| crystal | space group | system | functional | remark | result |
|---|---|---|---|---|---|
| monoclinic BiSb2GaTe6 | Cm | - | r²SCAN+D3(BJ)-ATM | - | formation energy from the elements -0.18 eV atom⁻¹ |
| orthorhombic Rb2As3 | Fmmm | neutral As vacancy defect (VAs) (site 2 of 2), supercell size: 30 atoms | HSE | doubtful | calculated widest DOS gap near the Fermi level EF 0.356 eV |
| monoclinic MgBaB2O5 | C2 | La at the Ba position (LaBa), 1/6 substitution | r²SCAN | - | lattice parameter a 6.351 Å; b-axis length 9.171 Å; unit cell dimension c 4.067 Å; average distance from the dopant site to its 10 nearest neighbors 2.723 Å; relative change in volume per atom -0.491 % |
| triclinic Al2Ga2In2N3AsP2 | P1 | - | r²SCAN | - | DOS within ~0.4 eV of EF 0.092 states/eV per atom; ΔH_mix relative to Ga4Al2N3AsP2 (R3) and In4Al2N3AsP2 (R3) -56.71 meV per atom |
| monoclinic BiNbZr3 | C2/m | - | SevenNet-0 (machine-learned potential) | doubtful: it relaxed to a cell whose proportions differ from the given one's by over 8% | formation energy from the elements -0.10 eV atom⁻¹ |
| monoclinic Sc3Te4 | C2/m | (001) slab, thickness t = 18.8 Å | PET-MAD-S 1.6 (machine-learned potential) | - | surface energy γ 0.96 J m⁻² |
| Hf5Zr2N2 | C2/m | - | GGA-PBEsol | - | atomic volume 17.7 Å³ per atom |
| monoclinic AgNCO | P2_1/m | Cl at the O position (ClO), 1/8 substitution | r²SCAN+rVV10 | - | substitution energy 0.28 eV |
| 3R-silver indium oxide | - | Tl at the In position (TlIn), 1/7 substitution | DFT-LDA | doubtful: it includes the strain energy of another functional's geometry | substitution energy 2.58 eV |
| monoclinic Ga2ZnMg3Y6 | Cm | - | r²SCAN | - | transverse elastic wave velocity in the polycrystal 2.711 km/s; Debye temperature ΘD from the average sound velocity 307.3 K |
| trigonal Ni8Co2MnFe | P-31m | - | DFT-LDA | doubtful: it includes the strain energy of another functional's geometry | formation energy from the elements 0.05 eV atom⁻¹ |
| tetragonal ZnLaSi | I-4m2 | neutral La vacancy defect (VLa) (next to 8 Si and 4 Zn), 30-atom supercell, elemental reference states | r²SCAN | - | E_form 4.41 eV |
| V3Pt4Ni | Pmmm | - | OFR2 | - | DOS within ~0.4 eV of EF 1.007 states/eV per atom |
| monoclinic Tl3Cs2I4Br | C2/m | - | GGA-PBEsol | - | atomic volume 45.5 Å³ per atom |
| monoclinic CoYF5 | C2/c | - | HSE | - | calculated widest DOS gap near the Fermi level EF 5.000 eV; calculated E_LUMO − E_HOMO 5.000 eV; maximum local spin moment 2.720 Bohr magnetons |
| SrYPb6 | Fm-3m | Sn substituting for Pb, 1 in 24 | MS1 | doubtful | DOS within ~0.4 eV of EF 0.430 states/eV per atom |